First-principles data

Hf2VNiSi4 [Pmm2, #25], same cell size and shape as Hf2TiNiSi4 by LDA → D(E) averaged from about 0.2 eV below to about 0.2 eV above EF 0.610 states/eV per atom